RPBE on rescaled rev-vdW-DF2 geometries predicts that W in place of one Mo atom 4.6 Å below the Si-terminated hexagonal MoSi2(10-11) surface (remark: the same calculation in rev-vdW-DF2 missed its lab check on pure metals) has a substitution energy (W taken from solid W, Mo returned to solid Mo) of 0.50 eV.
rev-vdW-DF2 predicts that B in place of one Ta atom 3.3 Å below the Si-terminated TaSi2(10-12) surface (B relaxes off the site) (remark: this method missed its lab check on pure metals; metastable, as the impurity lies lower away from the site) has a substitution energy (B taken from gaseous BH3 minus 3/2 H2, Ta returned to solid Ta) of 2.67 eV.
RPBE on rescaled rev-vdW-DF2 geometries predicts that Pt in place of one Ru atom 2.2 Å below the Ru/Si-terminated CsCl-type RuSi(110) surface (remark: the same calculation in rev-vdW-DF2 missed its lab check on pure metals) has a substitution energy (Pt taken from solid Pt, Ru returned to solid Ru) of 0.37 eV and a segregation energy (from the like site 4.2 Å deep, negative if this site is favored) of -0.31 eV.
BEEF-vdW on rescaled rev-vdW-DF2 geometries predicts that the Ir(100) slab with a single Sb-for-Ir substitution at 1.8 Å depth (remark: the same calculation in rev-vdW-DF2 missed its lab check on pure metals; the real surface reconstructs, unlike this one; metastable, as the impurity lies over 1 eV lower away from the site) has a substitution energy (Sb taken from gaseous SbH3 minus 3/2 H2, Ir returned to solid Ir) of -0.27 eV and a segregation energy (from the like site 3.8 Å deep, negative if this site is favored) of -0.09 eV.
RPBE on rescaled rev-vdW-DF2 geometries gives one O atom filling a single Rh vacancy 0.2 Å beneath the Al/Rh-terminated (110) facet of RhAl (O shifts off the site during geometry optimization) (remark: the same calculation in rev-vdW-DF2 missed its lab check on pure metals; metastable, as the impurity lies lower away from the site) a substitution energy (O taken from gaseous H2O minus H2, Rh returned to solid Rh) of 2.10 eV.
rev-vdW-DF2 predicts that substitutional P at a lattice site 0.8 Å below the stepped Ru(10-15) surface (remark: this method missed its lab check on pure metals) has a substitution energy (P taken from gaseous PH3 minus 3/2 H2, Ru returned to solid Ru) of -1.53 eV and a segregation energy (from the like site 3.9 Å deep, negative if this site is favored) of -1.73 eV.
r2SCAN+rVV10 on rescaled rev-vdW-DF2 geometries gives the RuAl(110) slab with one Cl atom substituted at the Al site 4.2 Å below its Al/Ru-terminated surface (remark: the same calculation in rev-vdW-DF2 missed its lab check on pure metals; the slab may have a lower magnetic state) a substitution energy (Cl taken from gaseous HCl minus ½ H2, Al returned to solid Al) of 5.24 eV.
r2SCAN+rVV10 on rescaled rev-vdW-DF2 geometries predicts that Mo in place of one Ti atom 2.2 Å below the TiN(100) surface (remark: the same calculation in rev-vdW-DF2 missed its lab check on pure metals) has a substitution energy (Mo taken from solid Mo, Ti returned to solid Ti) of 3.08 eV and a segregation energy (from the like site 4.2 Å deep, negative if this site is favored) of -0.31 eV.